According to PBEsol + Landauer transport, the Ta-doped Σ3 (111)[1-10] coherent twin grain boundary of fcc Rh (substituting for Rh, 3.2 solute atoms per nm²) (remark: the same calculation in r2SCAN missed its lab check on pure metals' clean boundaries; may not be converged) has a ΔγGB (specific resistance change from the clean GB) of 0.157 fΩ m², a specific resistance of 0.235 fΩ m², a mean electron reflectance of 34.1 % and a Landauer conductance per unit area of 1.450 ×10¹⁵ S/m². According to LAK + Landauer transport, N at the Σ3 (112)[1-10] symmetric tilt grain boundary in fcc Ir (interstitial, 2.76 solute atoms per nm²) (remark: the same calculation in r2SCAN missed its lab check on pure metals' clean boundaries; the solute changed the boundary's structure; may not be converged) has a ΔγGB (specific resistance change from the clean GB) of -0.036 fΩ m², a specific resistance of 0.567 fΩ m², a mean electron reflectance of 52.7 % and a Landauer conductance per unit area of 0.9298 ×10¹⁵ S/m². At the r2SCAN + Landauer transport level, nickel at the Σ17 (410)[001] symmetric tilt grain boundary in fcc copper (substituting for Cu, 3.79 solute atoms per nm²) (remark: this method missed its lab check on pure metals' clean boundaries; the solute hardly binds there; the solute's site lies off the boundary plane; may not be converged) shows a ΔγGB (specific resistance change from the clean GB) of 0.072 fΩ m², a specific resistance of 0.201 fΩ m², a mean electron reflectance of 18.6 % and a Landauer conductance per unit area of 0.9248 ×10¹⁵ S/m². At the LAK + Landauer transport level, Zn at the Σ9 (114)[1-10] symmetric tilt grain boundary in bcc W (substituting for W, 1.17 solute atoms per nm²) (remark: the same calculation in r2SCAN missed its lab check on pure metals' clean boundaries; may not be converged) shows a ΔγGB (specific resistance change from the clean GB) of 0.040 fΩ m², a specific resistance of 1.58 fΩ m², a mean electron reflectance of 54.8 % and a Landauer conductance per unit area of 0.3464 ×10¹⁵ S/m². According to r2SCAN + Landauer transport, F impurity at the hcp Ru (10-13)[1-210] symmetric tilt GB (substituting for Ru, 4.5 solute atoms per nm²) (remark: this method missed its lab check on pure metals' clean boundaries; may not be converged) has a ΔγGB (specific resistance change from the clean GB) of 0.34 fΩ m², a specific resistance of 0.658 fΩ m², a mean electron reflectance of 53.7 % and a Landauer conductance per unit area of 0.8159 ×10¹⁵ S/m². At the r2SCAN + Landauer transport level, Ni substituting for Si at the (131) twin boundary in C54 TiSi2 (2.74 solute atoms per nm², with a the shortest axis and c the longest) (remark: this method missed its lab check on pure metals' clean boundaries; may not be converged) shows a ΔγGB (specific resistance change from the clean GB) of 0.010 fΩ m², a specific resistance of 1.95 fΩ m², a mean electron reflectance of 54.9 % and a Landauer conductance per unit area of 0.2812 ×10¹⁵ S/m². At the PBEsol + Landauer transport level, Co substituting for Al at the Σ5 (310)[001] symmetric tilt grain boundary in L12 Al3Sc (1.89 solute atoms per nm²) (remark: the same calculation in r2SCAN missed its lab check on pure metals' clean boundaries; may not be converged) shows a ΔγGB (specific resistance change from the clean GB) of 0.080 fΩ m², a specific resistance of 1.84 fΩ m², a mean electron reflectance of 51.7 % and a Landauer conductance per unit area of 0.2806 ×10¹⁵ S/m².